[HSE] O1 Sn2 Zr6 [P4/mnc], titanium on the zirconium site (13-fold site), site fraction 1/24: ΔE_sub = 0.46 eV
[r2SCAN+D3(BJ)] Pt3 S2 Se6 Sn1, neutral selenium vacancy defect (site 6 of 6) in a sheet, 36-atom cell, chemical potentials of the pure elements: energy of formation = 2.22 eV
[HSE] Ge3 Mn2 Pd1 Sc3(010) surface [Amm2], film 16.9 angstroms in thickness (remark: not the ground state; doubtful: it includes the strain energy of another functional's geometry): E_surf = 1.67 J/m²
[WC] Ba2Au3 [R-3m], (10-11) surface, 12.2 Å film: N(E) within ~0.2 eV of EF = 0.568 states/eV per atom
[r²SCAN] Hf1 Mn1 Sb2 [P-3m1] (remark: doubtful: it includes the strain energy of another functional's geometry): enthalpy of formation = -0.39 eV per atom
[GGA-PBEsol] TiCo2Al [Imm2], (100) surface, 7.7 Å film: N(E) within ~0.2 eV of EF = 0.883 states/eV per atom, spin polarization P close to the Fermi level = -37.51 %, maximum local spin moment = 0.939 μB
[GGA-PBEsol] C3 Hf2 Zr1(100) surface [I4/mmm], film 9.8 angstroms in thickness: N(E) within ~0.2 eV of EF = 0.329 states/eV per atom
[TM] Cu8 Gd1 Yb3 [P-4m2] (remark: 4f moments left out): net magnetic moment μ = 0.62 μ_B/atom
[GGA-PBEsol] As1 Cu2 P1 Si2 Zr2 [P4mm], neutral interstitial copper, supercell of 32 atoms: N(E) within ~0.4 eV of EF = 0.247 states/eV per atom
[BLYP] Mg1 O4 Ru1, (001) film, roughly 10 angstroms thick, using the ordered phase's crystallographic axes, outermost oxygen atoms replaced by selenium: E_vac − EF = 5.17 eV
[r2SCAN+rVV10] Te4 Ti5 [I4/m], bromine on the tellurium site, site fraction 1/12: N(E) within ~0.4 eV of EF = 0.804 states/eV per atom
[HSE] Ge2 Hf1 O8 Sn1(100) surface [Imm2], film 9.8 angstroms in thickness: E_surf = 0.99 J/m²
[GGA-PBEsol] Cu3 Ni1 Sc4 [P4/mmm]: atomic volume = 16.2 Å3/atom
[vdW-DF] Al1 As2 Ga5 Sb4 [Pmm2], bismuth on the antimony site (site 4 of 4), site fraction 1/8 (remark: doubtful: it includes the strain energy of another functional's geometry): ΔE_sub = 0.52 eV
[GGA-PBEsol] As3 Ge3 La10 [P31m], neutral hydrogen interstitial defect, supercell of 48 atoms: N(E) within ~0.4 eV of EF = 0.959 states/eV per atom
[GGA-PBEsol] Ba5 In1 Pt2 [Fmmm], zinc on the indium site, site fraction 1/4: cell parameter a = 11.95 angstrom, unit-cell edge length b = 11.97 angstrom, c = 15.75 angstrom, average bond length at the dopant site (10 nearest neighbors) = 3.698 angstrom, relative change in volume per atom = -0.627 %
[MACE-MPA-0 (machine-learned potential)] LuCuCoP2 [I-4m2]: enthalpy of formation = -0.77 eV per atom
[r²SCAN] In1 N2 Zr4 [Cmcm], cadmium on the indium site, site fraction 1/4: ΔE_sub = 0.45 eV
[HSE] WC-type HfS [P-6m2], P substituting for S, 1 in 18: N(E) within ~0.4 eV of EF = 0.112 states/eV per atom
[v2-sregTM] In1 N2 Zr3 [P63/mmc], phosphorus on the nitrogen site, site fraction 1/12: N(E) within ~0.4 eV of EF = 0.463 states/eV per atom
[r²SCAN] Ge1 In1 N3 Zn1 [P21], neutral zinc on the germanium site, supercell of 36 atoms (remark: doubtful: the moment doesn't fit the electron count, so bands are partly filled on this k-mesh): total spin magnetic moment of the cell = 1.85 μB, maximum local spin moment = 0.424 μB
[HSE] Ge1 Pt4 Si2 Sn1 Zr4 [Pm]: electron band mass = 0.89 mₑ
[vdW-DF2] As1 N2 S1 Zr4(11-20) surface [P-6m2], film 8.4 angstroms in thickness: E_vac − EF = 3.78 eV
[r2SCAN+rVV10] wurtzite aluminum nitride, chromium on the aluminum site, site fraction 1/36: total spin magnetic moment of the cell = 3 μB, maximum local spin moment = 2.463 μB